{"compound": "D022 VNi₃", "space_group": "I4/mmm", "system": "+1.12% shear strain between [100] and [001]", "method": "WC", "calculated electronic band gap [eV]": 0.0}